First-principles data

crystal, space group, case, functional, surface formation energy of the most stable termination of the (001) facet at the upper limit of the oxygen chemical potential [J/m2]
La₄Ti₃O₁₂ (lanthanum titanium oxide), R3̄, "face: (0 0 1), rich: O", r²SCAN, 0.92